Si-terminated HfSi(210) slab with SiBrCl$_{2}$ adsorbed (bulk axes b < c < a); rev-vdW-DF2 (remark: some starts fell apart, so it may be short-lived); minimum adsorbate–surface Cl–Hf distance: 2.62 angstrom; minimum adsorbate–surface Si–Hf distance: 2.62 angstrom; minimum adsorbate–surface Br–Hf distance: 2.81 angstrom; longest Cl–Si bond in the adsorbed species: 2.31 angstrom; length of the Si–Br bond in the adsorbed state: 2.50 angstrom